Computed values

DFT-r2SCAN gives Zr5Sb4 (space group P63/mcm) a mass that the first step takes up as F2 of 8.1 %. DFT-r2SCAN predicts that MnFeSi₂ (space group P2₁, monoclinic) has a mass that the first step takes up as F2 of 17.1 %.